tin monoxide (SnO) [No. 216] / rev-vdW-DF2 / energy relative to the Cmc21 phase 361.3 meV atom⁻¹